Calculations on rutile MoO2 [P42/mnm] with LDA (VWN) yield a calculated band gap of 0.00 eV. With PBE0@PBE, we obtain for the (100) surface plane of ordered Hf₀.₅Zr₀.₅O₂ [Pmmn, no. 59] (3.6 Å film) a calculated band gap of 6.24 eV. With PBE0@PBE, we obtain for the (010) surface plane of YF₃ [Pnma, no. 62] (6.9 Å film) a calculated band gap of 10.12 eV. With r²SCAN+rVV10, we obtain for PdIrSi₂ [Pmn2₁, no. 31] a calculated band gap of 0.00 eV.